pyrite-type palladium diselenide, -3% [111] uniaxial strain by rev-vdW-DF2 → N(E) within ~0.4 eV of E_F 0.566 states/eV per atom
Hf2CN (Fd-3m, No. 227) by LAK (remark: doubtful: it includes the strain energy of another functional's geometry) → total energy with respect to the R-3m-ordered phase 0.541 meV atom⁻¹
Mg2GdCu9 (P63/mmc, No. 194) by PBE+U → volume 14.9 Å^3/atom
GeHf2O6 (C2, No. 5) by DFT-PBEsol (remark: doubtful: it includes the strain energy of another functional's geometry) → formation energy per atom -2.76 eV atom⁻¹